DFT results

With WC, we obtain for a neutral native germanium interstitial in orthorhombic CoGeTe [Pbca] (24-atom simulation cell, with respect to the elemental phases) (remark: doubtful: it includes the strain energy of another functional's geometry) a formation enthalpy of 3.07 eV.